Q: What does r2SCAN-D4//ωB97X-D3(BJ) give for the electron-attachment-induced cleavage of vapor-phase Si$_{2}$Cl$_{6}$ into neutral Si(SiCl$_{3}$)Cl$_{2}$ and the atomic chlorine anion (remark: not checked against measurements)?
A: The minimum energy thermochemically required for the reaction at 0 K is 0.91 eV.

Task: estimate the ωB97M-V//ωB97X-D3(BJ) result for the gas-phase dissociative electron attachment e⁻ + ZnHMe → ZnH + CH3⁻ (remark: not checked against measurements).
Answer: minimum energy thermochemically required for the reaction at 0 K 3.10 eV